Calculated properties

MACE-MPA-0 (machine-learned potential) gives the lanthanum lead tantalum oxide LaPb2TaO6 (C2/m) (under biaxial strain of +3% in the (001) plane) a strain energy E_s of 10.50 meV atom⁻¹ and a half-trace of the in-plane stress tensor (compression negative) of 3.405 GPa.
CHGNet 0.3.0 (machine-learned potential) gives Nb3Sb (Pm-3n) (-3.6% biaxial strain in the (001) plane) a strain energy E_s of 39.48 meV atom⁻¹ and a half-trace of the in-plane stress tensor (compression negative) of -10.66 GPa.
DFT (PBEsol) predicts that TiMoAlC (P-3m1) (+3% biaxial strain in the (0001) plane) (remark: without LO-TO splitting) has a highest Γ-point phonon frequency of 622 cm⁻¹.
PBE0@PBE gives rock-salt NaF (Fm-3m) (+2% uniaxial strain along [110]) a calculated band-gap energy of 8.94 eV. Experimentally, unstrained NaF (NaCl structure, Fm-3m) has a band gap of 11.6 eV.
rev-vdW-DF2 predicts that tin monosulfide (Imm2) (under biaxial strain of +1.2% in the (010) plane) has an a of 4.161 Å, a cell parameter along the b axis of 5.819 Å, a lattice parameter c of 4.168 Å, a mass density of 4.962 g/cm3, a mean NN distance of 2.821 Å and a min. S–1NN distance of 2.821 Å. As measured, unstrained SnS (herzenbergite, GeS type, Pnma) has a density of 5.197 g/cm³ (298 K, X-ray diffraction).
PBE+U gives Cs2BaV4O12 (P4/mmm) an average volume per atom of 20.4 Å3/atom.
DFT (PBEsol) predicts that the zirconium tungsten molybdenum nitride ZrWMo4N6 (P3m1) (at 4 GPa) has a near-Fermi-level density of states (DOS, window half-width ≈ 0.4 eV) of 0.407 states/eV per atom.
DFT (PBE) gives intermetallic WMo (Cmmm) (fixed NbMo cell) a mean NN distance of 2.780 Å and a mean bond length between the W site and its 8 nearest neighbours of 2.795 Å.
DFT (PBE) gives Pb2FeNbO6 (P4/mmm) (-1% uniaxial strain along [001]) (remark: not the ground state) an average volume per atom of 13.0 Å3/atom.
rev-vdW-DF2 gives Pb2Si4C5Ge (P3m1) an average volume per atom of 14.5 Å3/atom.
PET-OMat-S (machine-learned potential) predicts that intermetallic LiZn (Pm-3m) has a G_VRH of 18.07 GPa, a VRH-averaged elastic modulus E of 46.27 GPa, a C11 of 40.29 GPa, a C12 of 32.36 GPa, a C13 of 32.47 GPa and a C33 of 40.35 GPa.
DFT (PBE) predicts that a nanosheet of GST124 (remark: doubtful) has a VBM depth below vacuum of 4.28 eV.
revPBE predicts that a nanosheet of tungsten ditelluride (in-plane ε_xx = ε_yy = +3%) has a lowest optical phonon frequency at Γ (imaginary shown as negative) of 114.8 cm⁻¹.
PET-MAD-S 1.6 (machine-learned potential) predicts that Nb2CN (Cmmm) (applied [010]–[001] shear of +0.75%) has a strain energy E_s of -0.217 meV atom⁻¹ and a σ_shear of 0.027 GPa.
DFT (r2SCAN) gives the sodium copper oxide Na4CuO3 (Cc) an average volume per atom of 14.1 Å3/atom.
AM05 gives cobalt aluminide (Pm-3m) (fixed RuAl cell) a calculated band-gap energy of 0.00 eV. As measured, unstrained CoAl (Pm-3m) has a band gap of 0 eV (metallic, no gap).